formula & space group & theory & volume [Å³ per atom] \\
\hline
RbBiHgF6 & P-6 & r2SCAN & 14.8 \\